{"compound": "cubic ZrSnF6", "space_group": "Fm-3m, cubic", "method": "r2SCAN", "electron density of states mass [m_e]": 3.7, "effective density of conduction states at 300 K [per cm³]": 1.8e+20, "distance to the next conduction band [eV]": 0.18, "hole mass [m_e]": 0.83, "hole density of states mass [m_e]": 2.0, "effective density of valence states at 300 K [per cm³]": 7.1e+19}
{"compound": "(HCl)(HI)", "space_group": "Cm", "method": "r2SCAN+rVV10", "electron density of states mass [m_e]": 0.99, "effective density of conduction states at 300 K [per cm³]": 2.5e+19, "distance to the next conduction band [eV]": 0.84, "hole mass [m_e]": 1.3, "hole density of states mass [m_e]": 2.5, "effective density of valence states at 300 K [per cm³]": 1e+20}
{"compound": "orthorhombic Bi3SnO7", "space_group": "C222_1, orthorhombic", "method": "r2SCAN", "electron density of states mass [m_e]": 5.8, "effective density of conduction states at 300 K [per cm³]": 3.5e+20, "distance to the next conduction band of its spin [eV]": 0.00, "hole mass [m_e]": 4.9, "hole density of states mass [m_e]": 7.2, "effective density of valence states at 300 K [per cm³]": 4.8e+20}
{"compound": "Sr2CaV2O8", "space_group": "R-3m", "method": "r2SCAN", "electron density of states mass [m_e]": 5.0, "effective density of conduction states at 300 K [per cm³]": 2.8e+20, "distance to the next conduction band [eV]": 0.23, "hole mass [m_e]": 2.8, "hole density of states mass [m_e]": 5.8, "effective density of valence states at 300 K [per cm³]": 3.5e+20}